1. KCu2Sb [C2/m]: vdW-DF3-opt2 calculated E_gap 0.00 eV
2. Zr8Ge3Si12P [Pmm2, No. 25]: DFT (r2SCAN) E_form -0.65 eV atom⁻¹
3. Nb3B2 [P4/mbm, No. 127], O interstitial defect (O_i): MS2 (remark: sensitive to the k-mesh) O binding energy (one added atom) 1.28 eV
4. KBaO(OH) [Cmcm, No. 63]: r2SCAN+rVV10 mean atomic volume 16.8 Å³/atom
5. Ta3Ir4Al2Sb3 [P4/mmm, No. 123]: r2SCAN+rVV10 ρ 13.82 g cm⁻³, energy above the lowest-energy combination of other phases 460 meV per atom, E_coh 6.14 eV atom⁻¹, D(E_F) 0.50 per eV per atom
6. CsLaMgTe3 [Cmcm, No. 63], Li substituting for Mg (Li_Mg): r2SCAN, against HSE06's band edges acceptor ionization energy ΔE_A from the valence band edge 0.56 eV, deepest defect transition level, from the nearer of the VBM and CBM 0.56 eV, classical carrier capture barrier ΔE_b 0.74 eV
7. MnAl4Cr3O12 [P-1, No. 2]: r2SCAN+U mean atomic volume 9.2 Å³/atom
8. BiCdO2Cl [P4mm, No. 99]: r2SCAN+rVV10 ρ 6.46 g cm⁻³, E_coh 3.58 eV atom⁻¹
9. Cs4NaSnWO3F9 [P3m1, No. 156]: DFT (r2SCAN) G-modulus 14 GPa, modulus of elasticity 35 GPa
10. Cs2NiAl4Si2 [I4/mmm]: r2SCAN+rVV10 mean atomic volume 28.8 Å³/atom
11. BeGa2O4 [Fd-3m, No. 227]: DFT (r2SCAN) G-modulus 126 GPa, modulus of elasticity 314 GPa
12. ordered GeTe0.5S0.5 [P2_1/c, No. 14]: r2SCAN+rVV10 G-modulus 15 GPa, modulus of elasticity 38 GPa
13. Cs6Ag3Ta2SbTe12 [Cc], neutral Ag vacancy, Ag-rich: r2SCAN+rVV10 formation enthalpy 0.73 eV
14. ZnBe2S3 [Cc]: DFT (r2SCAN) ρ 3.11 g cm⁻³, energy above the lowest-energy combination of other phases 15 meV per atom, E_coh 4.12 eV atom⁻¹
15. Sr10Ce2Cu3O6N6 [C2/m]: DFT (r2SCAN) (remark: the magnetic order is undecided) maximum local magnetic moment 0.44 μB, volume magnetization μ_0M 0.02 T, absolute DOS spin polarization at E_F 96 %, energy advantage of parallel spin alignment over the best alternative arrangement 0.0 meV per magnetic atom
16. Ta7AlC8 [Fm-3m]: DFT (r2SCAN) net magnetization 0.00 μ_B/atom